According to r2SCAN+rVV10, the band of the N-H stretch of hydrogen-bonded NH bonded to two Si (the lower in wavenumber of 2 such; one mode per cell) at the reacting site after the step N-H* + SiHCl3 → N-SiHCl2* + HCl on (0001) face of beta-Si₃N₄ carrying 6.0 NH₂ sites and 6.0 NH sites per nm² (1.5 nm² cell) (remark: such values missed their lab check in r2SCAN+rVV10; the product may have lower forms; rough for a hydrogen-bonded group) has an anharmonic vibrational frequency in the Morse approximation of 3013 cm-1.
At the r2SCAN+rVV10 level, the band of the S-H stretch of weakly hydrogen-bonded SH2 bonded to Zn (the higher in wavenumber of 2 such; one mode per cell) at the reacting site before the step S-H* + MoO2Cl2 → S-MoO2Cl* + HCl on cubic (zinc-blende) ZnS(110) with H₂S adsorbed two-thirds molecularly and one-third dissociatively as SH and H, at one molecule per surface Zn site (1.2 nm² cell) (remark: rough for a hydrogen-bonded group) shows an anharmonic vibrational frequency in the Morse approximation of 2233 cm-1.
At the r2SCAN+rVV10 level, the band of the O-H stretch of weakly hydrogen-bonded OH bonded to Si (one mode per cell) at the reacting site before the step Ge-O-H* + Hf(NMe2)4 → Ge-O-Hf(NMe2)3* + HNMe2 (earlier: GeCl4 binds at O-H and loses Cl as HCl, then H2O replaces the grafted group's Cl with OH, releasing HCl (three times)) on hydroxylated α-cristobalite SiO₂(101) (single silanols, 4.9 OH/nm²) (1.6 nm² cell) (remark: such values missed their lab check in r2SCAN+rVV10; rough for a hydrogen-bonded group) shows an anharmonic vibrational frequency in the Morse approximation of 3561 cm-1.
At the r2SCAN+rVV10 level, the band of the O-H stretch of hydrogen-bonded OH bonded to three Ti (the higher in wavenumber of 2 such; one mode per cell) at the reacting site after the step O-H* + MoO2Cl2 → O-MoO2Cl* + HCl on TiN(111) with 1 ML O in the next-layer N positions and H on one third of the O (0.9 nm² cell) (remark: such values missed their lab check in r2SCAN+rVV10; an idealized termination; the product may have lower forms; rough for a hydrogen-bonded group) shows an anharmonic vibrational frequency in the Morse approximation of 3251 cm-1.